Computed values

Within DFT (PBEsol), YPd2Ga in Pnma (r2SCAN structure, axes c < b < a) is found to have a ballistic conductance per area (across the (111) plane) of 0.445 ×10¹⁵ S/m².

Within DFT (PBEsol), cubic CRu3Sc in Pm-3m (DFT-r2SCAN optimised crystal structure) is found to have a ballistic conductance per area (across the (001) plane) of 0.648 ×10¹⁵ S/m², a ballistic conductance per area (across the (110) plane) of 0.587 ×10¹⁵ S/m² and a ballistic conductance per area (across the (111) plane) of 0.596 ×10¹⁵ S/m².

B20 CoSi in P213 (DFT-r2SCAN optimised crystal structure) was studied in HSE06 hybrid DFT (remark: its Fermi surface is small, so slight doping could change this greatly), where its ballistic conductance per area (across the (001) plane) equals 0.0233 ×10¹⁵ S/m², its ballistic conductance per area (across the (110) plane) equals 0.0232 ×10¹⁵ S/m² and its ballistic conductance per area (across the (111) plane) equals 0.0234 ×10¹⁵ S/m².

Within r2SCAN with spin–orbit coupling, hexagonal Au5K in P6/mmm (DFT-r2SCAN optimised crystal structure) is found to have a ballistic conductance per area (across the (0001) plane) of 0.459 ×10¹⁵ S/m², a ballistic conductance per area (across the (10-10) plane) of 0.354 ×10¹⁵ S/m², a ballistic conductance per area (across the (11-20) plane) of 0.362 ×10¹⁵ S/m² and a ballistic conductance per area (across the (10-11) plane) of 0.449 ×10¹⁵ S/m².

Within TASK, A15 GeMo3 (remark: not checked against measurements) is found to have a ballistic conductance per area (across the (001) plane) of 0.821 ×10¹⁵ S/m², a ballistic conductance per area (across the (110) plane) of 0.786 ×10¹⁵ S/m², a ballistic conductance per area (across the (111) plane) of 0.785 ×10¹⁵ S/m² and a ballistic conductance per area (mean over all planes) of 0.798 ×10¹⁵ S/m².

Y2Ni2Sn in Immm (r2SCAN structure, axes a < b < c) was studied in HSE06 hybrid DFT, where its ballistic conductance per area (across the (001) plane) equals 0.459 ×10¹⁵ S/m², its ballistic conductance per area (across the (100) plane) equals 0.436 ×10¹⁵ S/m², its ballistic conductance per area (across the (010) plane) equals 0.322 ×10¹⁵ S/m², its ballistic conductance per area (across the (110) plane) equals 0.401 ×10¹⁵ S/m², its ballistic conductance per area (across the (101) plane) equals 0.450 ×10¹⁵ S/m² and its ballistic conductance per area (across the (011) plane) equals 0.369 ×10¹⁵ S/m².

cubic AgLi2Pb in F-43m (DFT-r2SCAN optimised crystal structure) was studied in HSE06 hybrid DFT, where its ballistic conductance per area (across the (001) plane) equals 0.585 ×10¹⁵ S/m², its ballistic conductance per area (across the (110) plane) equals 0.580 ×10¹⁵ S/m² and its ballistic conductance per area (across the (111) plane) equals 0.588 ×10¹⁵ S/m².

hexagonal AuGaZr in P-6m2 (DFT-r2SCAN optimised crystal structure) was studied in HSE06 hybrid DFT, where its ballistic conductance per area (across the (0001) plane) equals 0.160 ×10¹⁵ S/m², its ballistic conductance per area (across the (10-10) plane) equals 0.157 ×10¹⁵ S/m², its ballistic conductance per area (across the (11-20) plane) equals 0.159 ×10¹⁵ S/m² and its ballistic conductance per area (across the (10-11) plane) equals 0.165 ×10¹⁵ S/m².

AlB2-type B2Mg (DFT-r2SCAN optimised crystal structure) was studied in DFT (PBEsol), where its ballistic conductance per area (across the (0001) plane) equals 0.712 ×10¹⁵ S/m², its ballistic conductance per area (across the (10-10) plane) equals 0.861 ×10¹⁵ S/m², its ballistic conductance per area (across the (11-20) plane) equals 0.862 ×10¹⁵ S/m² and its ballistic conductance per area (across the (10-11) plane) equals 0.829 ×10¹⁵ S/m².

ScPt2Sn in Fm-3m (r2SCAN structure) was studied in HSE06 hybrid DFT (remark: the lattice has imaginary phonons at 295 K in one or more functionals), where its ballistic conductance per area (across the (001) plane) equals 0.647 ×10¹⁵ S/m², its ballistic conductance per area (across the (110) plane) equals 0.683 ×10¹⁵ S/m² and its ballistic conductance per area (across the (111) plane) equals 0.698 ×10¹⁵ S/m².

orthorhombic GeLuPt in Pnma (after r2SCAN structural relaxation, unit cell with b < a < c) was studied in r2SCAN with spin–orbit coupling, where its ballistic conductance per area (across the (111) plane) equals 0.465 ×10¹⁵ S/m².

hexagonal CuPSr in P63/mmc (DFT-r2SCAN optimised crystal structure) was studied in r2SCAN meta-GGA (remark: its Fermi surface is small, so slight doping could change this greatly; it has a gap, or nearly one, in some functional, so may be no metal), where its ballistic conductance per area (across the (0001) plane) equals 0.0119 ×10¹⁵ S/m², its ballistic conductance per area (across the (10-10) plane) equals 0.0255 ×10¹⁵ S/m², its ballistic conductance per area (across the (11-20) plane) equals 0.0255 ×10¹⁵ S/m² and its ballistic conductance per area (across the (10-11) plane) equals 0.0240 ×10¹⁵ S/m².

Within DFT (PBEsol), Mo3S4 in R-3 (r2SCAN structure) is found to have a ballistic conductance per area (across the (0001) plane) of 0.230 ×10¹⁵ S/m², a ballistic conductance per area (across the (10-10) plane) of 0.217 ×10¹⁵ S/m², a ballistic conductance per area (across the (11-20) plane) of 0.217 ×10¹⁵ S/m² and a ballistic conductance per area (across the (10-11) plane) of 0.220 ×10¹⁵ S/m².

orthorhombic LaPd in Cmcm was studied in TASK (remark: not checked against measurements), where its ballistic conductance per area (across the (001) plane) equals 0.739 ×10¹⁵ S/m², its ballistic conductance per area (across the (100) plane) equals 0.560 ×10¹⁵ S/m², its ballistic conductance per area (across the (010) plane) equals 0.509 ×10¹⁵ S/m², its ballistic conductance per area (across the (110) plane) equals 0.575 ×10¹⁵ S/m², its ballistic conductance per area (across the (101) plane) equals 0.688 ×10¹⁵ S/m² and its ballistic conductance per area (across the (011) plane) equals 0.703 ×10¹⁵ S/m².

orthorhombic Ca2In in Pnma (after r2SCAN structural relaxation, unit cell with b < a < c) was studied in r2SCAN meta-GGA, where its ballistic conductance per area (across the (111) plane) equals 0.197 ×10¹⁵ S/m².

hexagonal AlPdY (DFT-r2SCAN optimised crystal structure) was studied in HSE06 hybrid DFT, where its ballistic conductance per area (across the (0001) plane) equals 0.725 ×10¹⁵ S/m², its ballistic conductance per area (across the (10-10) plane) equals 0.420 ×10¹⁵ S/m², its ballistic conductance per area (across the (11-20) plane) equals 0.424 ×10¹⁵ S/m² and its ballistic conductance per area (across the (10-11) plane) equals 0.703 ×10¹⁵ S/m².